Calculated properties

Calculations on the Sn2Mg2AsP3(11-1) surface (C2) (MgSnAsP-terminated, with MgSnP2 beneath, from the bulk band edges) with r²SCAN+rVV10 yield an E_vac − E_VBM of 5.6 eV.

With HSE, we obtain for the (102) surface of Pb2Cu(OH)4Cl2 (P4mm) (ending in Pb over 2 O, from the bulk band edges) an E_vac − E_VBM of 6.3 eV.

Calculations on the double perovskite OsInCa2O6(001) surface (O-terminated, with 2 Ca beneath, from the bulk band edges) with HSE yield an E_vac − E_VBM of 4.3 eV.

Calculations on a (11-3)-oriented surface of yttrium copper iron oxide Y2CuFeO6 (P2_1/c) (O-terminated, with 3 O beneath, from the bulk band edges) with r²SCAN+U yield an E_vac − E_VBM of 6.1 eV.